Compound & Theory & Distance to the nearest Ru atom (at the easiest hop's saddle) [Å] & Height above the clean surface's outermost atom (at the easiest hop's saddle) [Å] & Bader charge (at the easiest hop's saddle) [e] & Magnitude of its Hirshfeld spin moment (at the easiest hop's saddle) [μB] \\
\hline
Fe_1 on Ru(0001) & r2SCAN+rVV10 & 2.37 & 1.88 & 0.41 & 3.41 \\